Calculated properties

We ran ωB97X-D3(BJ) on the gas-phase protolysis SiHCl2NH2 + NH3 → SiHCl(NH2)2 + HCl and found that its Si-Cl distance (reacting bond in the first reactant) is 2.05 Å, its Si-Cl Mayer bond order (reacting bond in the first reactant) is 1.16, its Hirshfeld charge on the Si in the first reactant is 0.39 e, its H-N distance (reacting bond in the second reactant) is 1.01 Å and its H-N Mayer bond order (reacting bond in the second reactant) is 1.00.
When the gas-phase SnCl2 + SiH2I2 ligand-exchange product complex before dissociation into SnClI and SiH2ClI (total electron spin 0) is calculated with ωB97X-D3(BJ), the Si-Cl distance (bond that the reaction forms) is 2.04 Å and the Si-Cl Mayer bond order (bond that the reaction forms) is 1.18.
We ran ωB97X-D3(BJ) on the reactant complex of the gas-phase ligand exchange Ni(tmeda)Cl2 + SiH3N(CH3)2 → Ni(N(CH3)2)(tmeda)Cl + SiH3Cl (triplet; tmeda: tetramethylethylenediamine) and found that its Si-Cl distance (bond that the reaction forms) is 2.95 Å and its Si-Cl Mayer bond order (bond that the reaction forms) is 0.16.
We ran ωB97X-D3(BJ) on the gas-phase Al(CH3)2Cl···SiH2I2 adduct formed prior to ligand exchange to Al(CH3)2I and SiH2ClI (total electron spin 0) and found that its Si-Cl distance (bond that the reaction forms) is 3.29 Å and its Si-Cl Mayer bond order (bond that the reaction forms) is 0.08.
We ran ωB97X-D3(BJ) on the gas-phase silylation reaction YCl3 + Si2Cl6 → Y(SiCl3)Cl2 + SiCl4 and found that its Si-Cl distance (new bond in the second product) is 2.02 Å, its Si-Cl Mayer bond order (new bond in the second product) is 1.25 and its Hirshfeld charge on the Si in the second product is 0.34 e.